Calculated properties

compound & space group & case & theory & remark & average electron effective mass [m₀] \\
\hline
anhydrite (CaSO4) & Cmcm & - & LDA & - & 0.53 \\
In$_4$TeSe$_2$S & P3m1 & - & PBE+D4 & doubtful: the gap is so narrow that the bands may be inverted & 0.05 \\
Sn$_2$Zn$_2$P$_3$As & C2 & +2% biaxial strain parallel to (010), zero out-of-plane strain & PBE & doubtful: the gap is so narrow that the bands may be inverted & 0.02 \\
SrPbTi2O6 & Imm2 & on the lattice of BaSrTi2O6 & PBEsol & - & 0.72 \\
lead metastannate & Amm2 & - & LDA & - & 0.28 \\
NbGaCaSrO$_6$ & I-4 & - & r2SCAN & doubtful & 1.89 \\
lanthanum copper oxyselenide & P4/nmm & under biaxial strain of -1% in the (110) plane & r2SCAN+D3(BJ) & - & 0.54 \\
monoclinic nickel diphosphide & - & - & r2SCAN & - & 0.19 \\
Cd5S4Se & R3m & - & PBE & - & 0.10 \\
Al$_2$Ga$_3$P$_5$ & R3m & - & PBE+D4 & - & 0.37 \\
Au$_3$NaS$_2$ & C2/m & - & PBE & - & 0.37 \\
SnSi$_4$C$_5$ & R3m & under biaxial strain of +1% in the (0001) plane & PBE+D3 & - & 0.37 \\
YAuK$_2$Cl$_6$ & Fm-3m & - & r2SCAN & doubtful & 0.50 \\
Cu2InGaO4 & P-3m1 & at 9 GPa & PBE & - & 0.45 \\
niobyl phosphate & C2/c & - & WC & - & 0.84 \\
HgSr$_2$B$_2$O$_6$ & R-3m & under biaxial strain of -2% in the (0001) plane & PBE & - & 0.36 \\